Calculated properties

formula  system  theory  remark  segregation energy from a substitutional site in bulk Au (negative if bound) [eV]
fluorine at the Σ5 (210)[001] symmetric tilt grain boundary in fcc gold  solute on the Au site 0.7 Å away from the interface plane, boundary area of 0.76 nm² per solute atom  r²SCAN  this method missed its lab check  -0.15